Simulation summary

We ran LAK on r²SCAN geometries on a Ga atom (bonded to 4 O; 3.24 Å from the defect) at an O vacancy (charge 0; the missing O was bonded to 3 In and 1 Zn; nearest metals Zn at 1.6 Å, In at 2.0 Å, In at 2.3 Å, In at 2.5 Å and Zn at 3.0 Å) in amorphous InGaZnO4 (remark: such values missed their lab check; a learned potential made the glass) and found that its ⁷¹Ga NMR quadrupolar coupling parameter C_Q is -18.2 MHz.